At the PBEsol level, chlorine substituting for cobalt at the coincidence interface between Si-terminated CoSi2(111) and Ru(0001) (0.86 nm² of interface per solute atom, supercell with 7:13 surface cells, rotation angle 5.2°, in-plane strains in Ru of 2% and 2%) (remark: not checked against measurements; an idealized interface, with no sites tried inside the Ru) shows an E_seg,min (from a substitutional site in bulk CoSi2, negative if bound) of -0.77 eV.